First-principles data

The oxygen-aluminum pair (O_C–Al_Si) in 4H-SiC (4H phase, q = +1, Si and C lattice sites with 4 Si–C distances of 1.88–1.89 Å and 4 C–Si distances of 1.88–1.90 Å, respectively) was studied in r²SCAN (remark: such values missed their lab check), where its initial-state C 1s core-level binding-energy shift relative to the perfect crystal, averaged over 2 atoms 3.9 Å from the defect center equals 0.61 eV and its initial-state Si 2p core-level binding-energy shift relative to the perfect crystal, averaged over 3 atoms 3.9 Å from the defect center equals 0.19 eV.